Computed values

| compound | symmetry | method | ΔEf [eV atom⁻¹] | measured |
|---|---|---|---|---|
| Ga3SbAs2 | C2 | r2SCAN+rVV10 | -0.3 | - |
| Ca2FeO4 | Cmce | DFT (r2SCAN) | -2.6 | - |
| Ca2CuIn | Pnma | DFT (r2SCAN) | -0.3 | - |
| LuCo | Pm-3m | DFT (r2SCAN) | -0.2 | - |
| Ca3Hf2O7 | Cmc2_1 | DFT (r2SCAN) | -3.6 | - |
| BeH2 | Pnma | DFT (r2SCAN) | -0.1 | BeH2 (phase not stated): formation enthalpy = -19.05 kJ/mol (298 K) |
| Ti2SnO5 | P-3 | r2SCAN+rVV10 | -2.9 | - |
| LiSiBO4 | R3 | DFT (r2SCAN) | -2.7 | - |
| CaC2As2 | Pm | DFT (r2SCAN) | -0.5 | - |
| SrAlO2F | P1 | DFT (r2SCAN) | -3.5 | - |
| AuGaZrO4 | Cm | DFT (r2SCAN) | -2.2 | - |
| Zn3BN3 | P-6 | DFT (r2SCAN) | -0.4 | - |
| full-Heusler Co2CrGe | - | r2SCAN+rVV10 | -0.1 | - |
| alpha-Co2Si | - | DFT (r2SCAN) | -0.3 | formation enthalpy = -115.4 kJ/mol |
| ScBe3P3 | P6_3/mmc | DFT (r2SCAN) | -0.7 | - |
| PbFe2O4 | I-4 | hybrid DFT (HSE06) | -1.5 | - |
| AlNbMoO7 | C2/m | r2SCAN+rVV10 | -2.6 | - |
| Ba5Pb2Te4 | R-3m | DFT (r2SCAN) | -1.7 | - |
| InGeSb | I4/mmm | r2SCAN+rVV10 | 0.2 | - |
| In2V2Te5 | P6_3mc | r2SCAN+rVV10 | -0.5 | - |
| Nb2V5Cu3 | P4/mmm | DFT (r2SCAN) | 0.1 | - |
| KNaBi4V2O12 | P1 | r2SCAN+rVV10 | -1.9 | - |
| Bi2PdHfSe6 | P-1 | r2SCAN+rVV10 | -0.7 | - |
| SrY3HfN5 | P2/m | DFT (r2SCAN) | -1.8 | - |
| Ge2MoS7 | P2 | DFT (r2SCAN) | -0.5 | - |
| AlF3 | Fd-3m | DFT (r2SCAN) | -3.9 | AlF3 (hexagonal, R-3c): formation enthalpy = -1504.1 kJ/mol (298 K) |
| Au5Ge2As3 | P1 | r2SCAN+rVV10 | 0.0 | - |
| KMnMoO4F | C2/c | hybrid DFT (HSE06) | -2.3 | - |
| MgAl2SiO6 | Cmcm | DFT (r2SCAN) | -3.2 | - |
| MnFeGe2 | Imm2 | DFT (r2SCAN) | -0.1 | - |
| LuFe | Cmcm | DFT (r2SCAN) | 0.1 | - |
| LaInSe3 | Pnma | r2SCAN+rVV10 | -1.5 | - |